HSE gives the C–Si complex (Cᵢ–Si_C) in 4H-silicon carbide (4H polytype, charge +1, spin 1/2, on the quasi-cubic site of C, about Cs symmetry, nucleus: C with 1 C at 1.43 Å and 3 Si at 1.81 to 1.85 Å, 1.43 Å from the atom with the most spin) (remark: this charge is never the stable one) a principal ¹³C hyperfine value (smallest in size) of -0.15 MHz, a principal ¹³C hyperfine value (middle in size) of -19.9 MHz, a principal ¹³C hyperfine value (largest in size) of -22.9 MHz and a core-polarization part of the isotropic ¹³C hyperfine coupling of -6.03 MHz.